DFT results

When ZrTe₂S [P2₁/m, no. 11] is calculated with LAK (remark: doubtful: it includes the strain energy of another functional's geometry), the energy of mixing from ZrS3 and ZrTe3 in the P21/m structure is 69.39 meV/atom.